Calculated properties

PBEsol + SOC run on Pt2PdIn (P4/mmm) finished: resistivity rise at 300 K = 0.35 % per K, resistivity at 77 K = 4.8 μΩ cm, resistivity of 8nm wire along best of three axes at 300 K = 36 μΩ cm, current weighted mean free path at 300 K = 5.2 nm, Drude lifetime at 300 K = 12 fs, electronic thermal conductivity by Wiedemann Franz at 300 K = 30 W/(m K)
r²SCAN run on La2RhSi3 (P6/mmm, hexagonal) finished: resistivity rise at 300 K = 0.37 % per K, resistivity at 77 K = 6.4 μΩ cm, resistivity of 8nm wire along best of three axes at 300 K = 67 μΩ cm, current weighted mean free path at 300 K = 10 nm, Drude lifetime at 300 K = 16 fs, electronic thermal conductivity by Wiedemann Franz at 300 K = 17 W/(m K)
r²SCAN run on Y4SiSe2S (P2/m, monoclinic) finished: resistivity rise at 300 K = 0.37 % per K, resistivity at 77 K = 3.6 μΩ cm, resistivity of 8nm wire along best of three axes at 300 K = 44 μΩ cm, current weighted mean free path at 300 K = 8.8 nm, Drude lifetime at 300 K = 12 fs, electronic thermal conductivity by Wiedemann Franz at 300 K = 31 W/(m K)
PBEsol + SOC run on B2 YTl finished: resistivity rise at 300 K = 0.34 % per K, resistivity at 77 K = 9.2 μΩ cm, resistivity of 8nm wire along best of three axes at 300 K = 67 μΩ cm, current weighted mean free path at 300 K = 7.1 nm, Drude lifetime at 300 K = 8.5 fs, electronic thermal conductivity by Wiedemann Franz at 300 K = 17 W/(m K)
PBEsol + SOC run on Hf4CN3 (Pm-3m) finished: resistivity rise at 300 K = 0.43 % per K, resistivity at 77 K = 1.4 μΩ cm, resistivity of 8nm wire along best of three axes at 300 K = 20 μΩ cm, current weighted mean free path at 300 K = 7.4 nm, Drude lifetime at 300 K = 7.3 fs, electronic thermal conductivity by Wiedemann Franz at 300 K = 59 W/(m K)
PBEsol + SOC run on Sc4RhIr2 (R-3m, rhombohedral) finished: resistivity rise at 300 K = 0.37 % per K, resistivity at 77 K = 3.5 μΩ cm, resistivity of 8nm wire along best of three axes at 300 K = 41 μΩ cm, current weighted mean free path at 300 K = 8.2 nm, Drude lifetime at 300 K = 18 fs, electronic thermal conductivity by Wiedemann Franz at 300 K = 31 W/(m K)
PBEsol + SOC run on YRu4Sn6 (I-42m) finished: resistivity rise at 300 K = 0.35 % per K, resistivity at 77 K = 43 μΩ cm, resistivity of 8nm wire along best of three axes at 300 K = 250 μΩ cm, current weighted mean free path at 300 K = 1.8 nm, Drude lifetime at 300 K = 9.1 fs, electronic thermal conductivity by Wiedemann Franz at 300 K = 3.1 W/(m K)
PBEsol + SOC run on HfPdGa (P-62c) finished: resistivity rise at 300 K = 0.34 % per K, resistivity at 77 K = 44 μΩ cm, resistivity of 8nm wire along best of three axes at 300 K = 100 μΩ cm, current weighted mean free path at 300 K = 2.0 nm, Drude lifetime at 300 K = 7.3 fs, electronic thermal conductivity by Wiedemann Franz at 300 K = 3.4 W/(m K)
PBEsol + SOC run on PtSi (Cmcm, orthorhombic) finished: resistivity rise at 300 K = 0.37 % per K, resistivity at 77 K = 4.6 μΩ cm, resistivity of 8nm wire along best of three axes at 300 K = 37 μΩ cm, current weighted mean free path at 300 K = 16 nm, Drude lifetime at 300 K = 21 fs, electronic thermal conductivity by Wiedemann Franz at 300 K = 29 W/(m K)
r²SCAN run on Ca2NiGa (R3m, rhombohedral) finished: resistivity rise at 300 K = 0.35 % per K, resistivity at 77 K = 4.8 μΩ cm, resistivity of 8nm wire along best of three axes at 300 K = 38 μΩ cm, current weighted mean free path at 300 K = 6.2 nm, Drude lifetime at 300 K = 9.7 fs, electronic thermal conductivity by Wiedemann Franz at 300 K = 30 W/(m K)
r²SCAN run on B2 ScCu (Pm-3m, cubic) finished: resistivity rise at 300 K = 0.35 % per K, resistivity at 77 K = 4.7 μΩ cm, resistivity of 8nm wire along best of three axes at 300 K = 30 μΩ cm, current weighted mean free path at 300 K = 4.1 nm, Drude lifetime at 300 K = 6.8 fs, electronic thermal conductivity by Wiedemann Franz at 300 K = 31 W/(m K)
PBEsol + SOC run on ThPtIn (P-62m, hexagonal) finished: resistivity rise at 300 K = 0.34 % per K, resistivity at 77 K = 11 μΩ cm, resistivity of 8nm wire along best of three axes at 300 K = 49 μΩ cm, current weighted mean free path at 300 K = 7.3 nm, Drude lifetime at 300 K = 14 fs, electronic thermal conductivity by Wiedemann Franz at 300 K = 15 W/(m K)
r²SCAN run on rock salt YS (Fm-3m, cubic) finished: resistivity rise at 300 K = 0.36 % per K, resistivity at 77 K = 4.3 μΩ cm, resistivity of 8nm wire along best of three axes at 300 K = 33 μΩ cm, current weighted mean free path at 300 K = 4.3 nm, Drude lifetime at 300 K = 4.3 fs, electronic thermal conductivity by Wiedemann Franz at 300 K = 30 W/(m K)
PBEsol + SOC run on cuprostibite (Cu2Sb) finished: resistivity rise at 300 K = 0.35 % per K, resistivity at 77 K = 1.8 μΩ cm, resistivity of 8nm wire along best of three axes at 300 K = 22 μΩ cm, current weighted mean free path at 300 K = 13 nm, Drude lifetime at 300 K = 12 fs, electronic thermal conductivity by Wiedemann Franz at 300 K = 77 W/(m K)
r²SCAN run on CoTe2 (P-3m1) finished: resistivity rise at 300 K = 0.35 % per K, resistivity at 77 K = 4.9 μΩ cm, resistivity of 8nm wire along best of three axes at 300 K = 36 μΩ cm, current weighted mean free path at 300 K = 6.6 nm, Drude lifetime at 300 K = 9.3 fs, electronic thermal conductivity by Wiedemann Franz at 300 K = 27 W/(m K)
r²SCAN run on Hf5Si3 (P6_3/mcm, hexagonal) finished: resistivity rise at 300 K = 0.36 % per K, resistivity at 77 K = 6.0 μΩ cm, resistivity of 8nm wire along best of three axes at 300 K = 34 μΩ cm, current weighted mean free path at 300 K = 6.6 nm, Drude lifetime at 300 K = 15 fs, electronic thermal conductivity by Wiedemann Franz at 300 K = 20 W/(m K)
r²SCAN run on Ti3Al (P63/mmc) finished: resistivity rise at 300 K = 0.39 % per K, resistivity at 77 K = 5.5 μΩ cm, resistivity of 8nm wire along best of three axes at 300 K = 39 μΩ cm, current weighted mean free path at 300 K = 6.0 nm, Drude lifetime at 300 K = 19 fs, electronic thermal conductivity by Wiedemann Franz at 300 K = 14 W/(m K)
r²SCAN run on MoSi2-type Zr2Pd finished: resistivity rise at 300 K = 0.35 % per K, resistivity at 77 K = 3.9 μΩ cm, resistivity of 8nm wire along best of three axes at 300 K = 36 μΩ cm, current weighted mean free path at 300 K = 7.5 nm, Drude lifetime at 300 K = 11 fs, electronic thermal conductivity by Wiedemann Franz at 300 K = 35 W/(m K)
PBEsol + SOC run on delta-AuSn finished: resistivity rise at 300 K = 0.34 % per K, resistivity at 77 K = 2.7 μΩ cm, resistivity of 8nm wire along best of three axes at 300 K = 24 μΩ cm, current weighted mean free path at 300 K = 9.8 nm, Drude lifetime at 300 K = 8.2 fs, electronic thermal conductivity by Wiedemann Franz at 300 K = 61 W/(m K)
r²SCAN run on Sc5Ru4Pd (P4/mmm, tetragonal) finished: resistivity rise at 300 K = 0.37 % per K, resistivity at 77 K = 1.1 μΩ cm, resistivity of 8nm wire along best of three axes at 300 K = 13 μΩ cm, current weighted mean free path at 300 K = 15 nm, Drude lifetime at 300 K = 21 fs, electronic thermal conductivity by Wiedemann Franz at 300 K = 95 W/(m K)
PBEsol + SOC run on ThCu2 (P6/mmm) finished: resistivity rise at 300 K = 0.34 % per K, resistivity at 77 K = 6.5 μΩ cm, resistivity of 8nm wire along best of three axes at 300 K = 41 μΩ cm, current weighted mean free path at 300 K = 4.6 nm, Drude lifetime at 300 K = 8.0 fs, electronic thermal conductivity by Wiedemann Franz at 300 K = 24 W/(m K)
r²SCAN run on Y3Zn11 (Immm, orthorhombic) finished: resistivity rise at 300 K = 0.35 % per K, resistivity at 77 K = 5.8 μΩ cm, resistivity of 8nm wire along best of three axes at 300 K = 31 μΩ cm, current weighted mean free path at 300 K = 5.6 nm, Drude lifetime at 300 K = 8.8 fs, electronic thermal conductivity by Wiedemann Franz at 300 K = 24 W/(m K)
r²SCAN run on DyPdGa (Pnma, orthorhombic) finished: resistivity rise at 300 K = 0.34 % per K, resistivity at 77 K = 9.2 μΩ cm, resistivity of 8nm wire along best of three axes at 300 K = 49 μΩ cm, current weighted mean free path at 300 K = 3.9 nm, Drude lifetime at 300 K = 7.4 fs, electronic thermal conductivity by Wiedemann Franz at 300 K = 17 W/(m K)
PBEsol + SOC run on ordered Hf0.25Ti0.75N (Pm-3m, cubic) finished: resistivity rise at 300 K = 0.42 % per K, resistivity at 77 K = 1.6 μΩ cm, resistivity of 8nm wire along best of three axes at 300 K = 22 μΩ cm, current weighted mean free path at 300 K = 3.7 nm, Drude lifetime at 300 K = 4.7 fs, electronic thermal conductivity by Wiedemann Franz at 300 K = 42 W/(m K)